{"formula": "HfZr2TiO8", "sg": "P-42m", "case": "-0.5% biaxial strain in the (100) plane", "xc": "PET-OMat-S (machine-learned potential)", "strain energy per atom [meV per atom]": 0.672, "mean in-plane stress (negative in compression) [GPa]": -1.988}
{"formula": "Ca2LaTaO6", "sg": "R-3", "case": "-0.8% (0001) biaxial strain", "xc": "PBEsol", "strain energy per atom [meV per atom]": 1.757, "mean in-plane stress (negative in compression) [GPa]": -2.482}
{"formula": "half-Heusler ZrCoBi", "case": "-1% [110] uniaxial strain", "xc": "LDA", "strain energy per atom [meV per atom]": 1.003, "tension-positive uniaxial stress [GPa]": -1.705}
{"formula": "ScTl2InCl6", "sg": "R3", "case": "uniaxial strain ∥ [1-100]: +3%, transverse dimensions constant", "xc": "PBEsol", "strain energy per atom [meV per atom]": 2.590, "tension-positive uniaxial stress [GPa]": 0.882}